Task: estimate the HISS result for Zr3Cu4Ga2 (#189).
Answer: DOS near E_F (about ±0.2 eV) 0.312 states/eV per atom

Task: estimate the HSE06 hybrid DFT result for In2Ga3P2As3 (#44) ((001) in-plane biaxial strain of +2%, no out-of-plane cell relaxation).
Answer: theoretical bandgap energy 0.85 eV

Task: estimate the MS2 result for SnZr3STe7 (#156) ((0001) in-plane biaxial strain of -2.4%).
Answer: DOS near E_F (about ±0.4 eV) 0.340 states/eV per atom

Q: What does HSEsol give for Ti8CO (Fm-3m)?
A: The theoretical bandgap energy is 0.00 eV.